rev-vdW-DF2 on r²SCAN+rVV10 geometries gives one Ar atom in BPSG oxide with atomic ratios B/Si = 3/14 and P/Si = 2/14 (simulation cell Si₂₈B₆P₄O₇₅) (at one cell's bottleneck, in a ring of 5 Si, 1 B, 1 P and 7 O atoms, centred 2.24 Å from the nearest atom of the undisturbed glass, closest contact Ar to B 2.65 Å) (remark: not checked against measurements; the glass is a bond-switching model) a permeation activation energy E_P (maximum along the most favorable pathway through the glass, measured from the free gas) of 0.95 eV and an E_a for diffusion (highest transition state on the easiest route through the glass vs. the most stable site) of 1.12 eV. GGA-PBEsol gives wurtzite GaN with In on 8.33% of the cation sites ((0001) film at -1% biaxial strain, one quasi-random Ga44In4N48 cell, single domain) (remark: not checked against measurements) a second-order elastic constant C11 of 344 GPa, a second-order elastic constant C12 of 140 GPa, a second-order elastic constant C13 of 98 GPa, a second-order elastic constant C33 of 382 GPa and a second-order elastic constant C44 of 85 GPa. transition-state theory on r²SCAN+rVV10 predicts that the reaction Mo(CO)6 → Mo(CO)5* + CO at a full inhibitor layer of butylphosphonic acid (bound by BuPO3H2 + OH* → PC4H10O3* + H2O; 5.4 per nm²) on non-crystalline Al₂O₃ with 7.2 surface OH groups per square nanometer (1.11 nm² cell, gas at 10 Pa) (remark: not checked against measurements; a structure isn't fully relaxed; from a constrained structure, not a true saddle; one patch of a glass that a learned potential made; the final products' energy is unknown; the reference layer relaxed to a lower form; the slab has a lower form; with estimated vibrations) has a log₁₀ of the net reaction rate per surface site (s⁻¹) at 150 °C, side reactions ignored of -139.4, a log₁₀ of the net reaction rate per surface site (s⁻¹) at 250 °C, side reactions ignored of -112.9 and a log₁₀ of the net reaction rate per surface site (s⁻¹) at 350 °C, side reactions ignored of -94.8. r²SCAN + Boltzmann transport with a constant mean free path predicts that LaAu (space group Cmcm) (r2SCAN structure, axes a < c < b) (remark: this method missed its lab check; the mean Hall coefficient's sign depends on the scattering that is assumed; the bands' parts of the mean Hall coefficient nearly cancel, so unequal scattering could change even its sign) has a weak-field ordinary Hall coefficient at 295 K with the magnetic field along the a axis of 1.08 ×10⁻¹⁰ m³/C, an ordinary R_H (B ∥ b, B → 0, 295 K) of -0.360 ×10⁻¹⁰ m³/C, an ordinary part of the weak-field Hall coefficient at 295 K for H//c (R_H < 0 if electron-like) of 2.06 ×10⁻¹⁰ m³/C and a directionally averaged low-field Hall coefficient R_0 at T = 295 K of 0.927 ×10⁻¹⁰ m³/C. r²SCAN+rVV10 predicts that a single adatom of Cu on W(110) with one quarter of its top-layer sites taken by Ge (remark: not checked against measurements; the added element's arrangement is assumed) has an adatom migration barrier for hopping in the most favourable direction of 0.589 eV and a surface exchange barrier of 0.413 eV. r²SCAN gives an O atom (bonded to 2 Ga and 1 Zn; 3.11 Å from the defect) at an O vacancy holding two H (charge +2; as one H on metal and a hydroxyl; the missing O was bonded to 1 Ga and 3 Zn; nearest metals Zn at 1.8 Å, Zn at 1.9 Å, Zn at 2.1 Å, Ga at 2.4 Å and In at 3.4 Å) in amorphous In-Ga-Zn oxide (In:Ga:Zn = 1:2:1) (remark: not checked against measurements; a learned potential made the glass; without the cell's charged background, about 0.2 eV higher per unit of positive charge; with the core hole its sign may differ) an O 1s binding energy shift in the initial-state approximation, relative to the O mean in the pristine film of -0.11 eV and an initial-state ΔBE(O 1s) vs. the same atom without the defect of 0.53 eV. r²SCAN-D4//ωB97X-D3(BJ) gives the gas-phase dissociation nBu → C2H5 + C2H4 (parent molecule: butyl radical) (remark: not checked against measurements) a ΔE_diss(0 K) of 0.98 eV. GGA-PBEsol gives B_{Sb} in GaSb (charge -2) (remark: the host's gap nearly or wholly closes in this functional) a longitudinal force constant Φ_L(B–Ga) for the 4 Ga atoms nearest to B of 6.3 eV/Å². r²SCAN + T-matrix and Boltzmann transport gives Ni_{Sn} in cassiterite (O₂Sn) (neutral, 1e20 defects/cm³, 300 K, relaxation-time approximation) (remark: this method missed its lab check) a phonon frequency at 50% cumulative lattice thermal conductivity of 2.7 THz and a phonon MFP at 50% thermal conductivity accumulation of 91 nm. transition-state theory on r²SCAN+rVV10 gives the reaction [C2F3O2]* + HfCl4 → Cl* + [C2F3O2]HfCl3* at a full inhibitor layer of CF3COOH (bound by CF3COOH → C2O2F3* + ½ H2; 6.3 per nm²), less one molecule per cell, on clean Ru(0001) (1.57 nm² cell, gas at 10 Pa) (remark: not checked against measurements; from a constrained structure, not a true saddle; the top may be a constrained point on the way into the layer; with estimated vibrations) a log₁₀ of the net reaction rate per surface site (s⁻¹) at 150 °C, side reactions ignored of -11.5, a log₁₀ of the net reaction rate per surface site (s⁻¹) at 250 °C, side reactions ignored of -9.3 and a log₁₀ of the net reaction rate per surface site (s⁻¹) at 350 °C, side reactions ignored of -7.8. transition-state theory on optB88-vdW//r²SCAN+rVV10 gives the reaction MoF6 → MoF5* + F* at a full inhibitor layer of acetic acid (bound by AcOH → C2H3O2* + ½ H2; 5.6 per nm²) on clean TiN (100) facet (1.78 nm² cell, gas at 10 Pa) (remark: not checked against measurements; each molecule is taken to wait as the bound ion; from a constrained structure, not a true saddle; its electronic state is in doubt; the adsorbed precursor is ionized, so this holds only at about one per cell; the inhibitors move aside, over an unknown barrier; the top may be a constrained point on the way into the layer; with estimated vibrations) an Arrhenius activation energy referenced to the adsorbed state at 400 °C of 1.51 eV, a base-10 logarithm of the unimolecular rate constant from the adsorbed state in s⁻¹ at 400 °C of 0.5 and a log10(forward TOF / s⁻¹) at 400 °C, without the back reaction of -0.1. ωB97M-V//ωB97X-D3(BJ) gives the gas-phase dissociation CF3OH⁻ (in loosely held pieces) → CF3O + H⁻ (parent molecule: trifluoromethanol) (remark: not checked against measurements) a 0 K dissociation energy of 4.84 eV.